First-principles data

compound & system & theory & remark & result \\
\hline
a free-standing (001) film of 4 cation layers cut from non-polar orthorhombic (Pbcn) ZrO2 & indexed on a 5.0 × 5.6 × 5.2 Å cell, bare & r2SCAN+rVV10 & not checked against measurements; the Pbcn crystal isn't quite a minimum; the film left that phase as it relaxed, and what it became depends on the search; the k-mesh can miss a band edge & E_vac − E_VBM averaged over both surfaces 7.21 eV; Eea averaged over the two sides 2.74 eV; calculated band gap Eg (counting any surface states) 4.47 eV \\
slab model of the monoclinic HfO2 (010) surface (P21/c, free-standing, 6 cation layers) & 2×1 in-plane supercell, unpassivated & HSE06 on r2SCAN+rVV10 geometries & this method missed its lab check; the k-mesh can miss a band edge & bulk-referenced ionization potential (average of the two surfaces) 9.02 eV \\